First-principles data

crystal, symmetry, functional, Eb^BSE (lowest singlet exciton) [eV], energy offset ΔE of the lowest optically bright exciton from the lowest singlet state [meV], energy spacing from the lowest singlet exciton (S1) to the first nondark one [meV], first bright exciton's total oscillator strength [per nm³], lowest bright exciton oscillator strength for optimally polarised light [per nm³], singlet–triplet exchange splitting of the lowest exciton [meV]
SrGa2GeSiO8, P21/c, the Bethe-Salpeter equation (on r2SCAN's bands), 0.856, 44, 44, 0.16, 0.5, 189.7